[GGA-PBE] ordered CdS₀.₄Se₀.₂Te₀.₄ (#8): theoretical occupied-unoccupied gap = 0.000 eV
[HSE06@PBE] AlB₃N₄ (#6), neutral vacant N site (site 3 of 4), 32-atom cell: theoretical occupied-unoccupied gap = 1.188 eV, total magnetic moment per cell = 1 Bohr magnetons, largest atomic spin magnetic moment = 0.065 Bohr magnetons
[r²SCAN] InGaN2 (Cm), neutral Ga vacancy (site 2 of 3), 36-atom cell: theoretical occupied-unoccupied gap = 0.000 eV
[DFT-LDA] 2H-WS₂, S-site As, under +3% of biaxial strain in the (0001) plane, 1 in 16: theoretical occupied-unoccupied gap = 0.000 eV